First-principles data

rhombohedral Sb [R-3m], substitutional tellurium dopant, 1 out of 32 by DFT-r2SCAN => lattice parameter along the a axis 4.350 Å, c-axis lattice parameter 11.55 Å, average bond length at the dopant site (6 nearest neighbors) 3.227 Å, volumetric strain based on volume per atom -0.353 %
Pd<sub>5</sub>ScI<sub>2</sub> [I4/mmm], atomically thin sheet, 1L by DFT (LDA) (remark: doubtful) => DOS within ~0.2 eV of E<sub>F</sub> 0.488 states/eV per atom
Ti<sub>4</sub>HfN<sub>5</sub> [Immm], (001) slab, t<sub>film</sub> = 22.7 Å by DFT-PBE (remark: doubtful: it includes the strain energy of another functional's geometry) => γ<sub>surf</sub> 2.61 J/m²
FeNi [Fmmm], copper at the nickel position (next to 7 Fe and 5 Ni), x_Cu = 25% by DFT-r2SCAN => DOS within ~0.4 eV of E<sub>F</sub> 0.657 states/eV per atom, near-E<sub>F</sub> spin polarization -57.93 %, total spin magnetic moment of the cell 13.06 μ_B, highest spin magnetic moment among all atomic sites 2.940 μ_B
VNb<sub>2</sub>CN<sub>2</sub> [I4/mmm] by DFT-PBE => ΔE<sub>f</sub> -0.85 eV per atom
TiSeTe [P-6m2], antimony at the tellurium position, 1 out of 8 by DFT (LDA) (remark: doubtful: it includes the strain energy of another functional's geometry) => substitution energy E<sub>sub</sub> 0.87 eV
GaInS<sub>3</sub> [R3c], (11-20) slab, t<sub>film</sub> = 12.7 Å by DFT-PBEsol => γ<sub>surf</sub> 0.34 J/m²
AlGaInAs<sub>3</sub> [P3m1], cadmium at the indium position, 1 out of 4 by DFT-r2SCAN => computed maximum gap around the Fermi energy 0.529 eV, computed HOMO-LUMO energy gap ΔE<sub>HL</sub> 0.000 eV
NbTaCN [P3m1] by DFT-PBEsol => volume per atom 10.7 Å3/atom
norsethite MgBaC<sub>2</sub>O<sub>6</sub> [R-3m], (11-20) slab, t<sub>film</sub> = 10.1 Å by HSE06@PBE => computed lowest direct band-gap energy E<sub>dir</sub> 5.987 eV
Ge2Sc2Se5 [P-3m1], sheet, 1 layer by rev-vdW-DF2 => electron affinity χ 5.09 eV
NiHfGeSi [Pmn2<sub>1</sub>] by MACE-MPA-0 (machine-learned potential) (remark: without LO-TO splitting) => maximum zone-center phonon frequency (no LO-TO splitting) 306 cm⁻¹
Al<sub>4</sub>CuIr [I422] by DFT (LDA) => DOS within ~0.2 eV of E<sub>F</sub> 0.392 states/eV per atom
BN [P-6m2], sheet, 3 layers by WC => IP 5.82 eV
NiPd<sub>2</sub>Co [Pmm2], (110) slab, t<sub>film</sub> = 6.4 Å by RPBE => DOS within ~0.2 eV of E<sub>F</sub> 1.305 states/eV per atom, near-E<sub>F</sub> spin polarization -71.58 %, highest spin magnetic moment among all atomic sites 2.026 μ_B
Sb2SSeTe [#160], 2D sheet, 1 layer by DFT (LDA) => computed lowest direct band-gap energy E<sub>dir</sub> 1.046 eV
TiZrO<sub>4</sub> [Pmn2<sub>1</sub>], (100) slab, t<sub>film</sub> = 3.9 Å by DFT-PBEsol => γ<sub>surf</sub> 0.44 J/m²
Ir<sub>3</sub>Pa [P4/mmm], nickel at the iridium position (site 2 of 2), doped at 1 in 24, biaxially strained by +2.4% in the (001) plane by DFT-r2SCAN => substitution energy E<sub>sub</sub> 0.70 eV
Sr2TiSnO6 [I4/m] by DFT-PBE => orientationally averaged electronic relative permittivity ε<sub>r</sub>,∞ 4.998, static refractive index n(0) averaged over directions 2.236, n<sub>e</sub> − n<sub>o</sub> 0.018
CuSnO<sub>2</sub> [P4mm], atomically thin sheet, 1L by DFT (LDA) => energy of cleavage 0.43 J/m²
Ti<sub>2</sub>HfN<sub>3</sub> [P-3m1], tungsten at the hafnium position, 1 out of 4 by SevenNet-l3i5 (machine-learned potential) => substitution energy E<sub>sub</sub> 3.66 eV
Sn<sub>4</sub>Mn<sub>3</sub>MgNi<sub>8</sub> [Pm-3m] by DFT-PBEsol (remark: doubtful: it includes the strain energy of another functional's geometry) => alloy formation enthalpy from the Fm-3m parent compounds Ni<sub>2</sub>MnSn and Ni<sub>2</sub>MgSn -0.220 meV per atom
InCd [P4/nmm] by DFT-PBEsol => volume per atom 23.1 Å3/atom
TiO<sub>2</sub>, (100) slab, ≈14 Å thick, O → Se substitution at the outermost O sites by DFT-PBEsol => DOS within ~0.2 eV of E<sub>F</sub> 0.314 states/eV per atom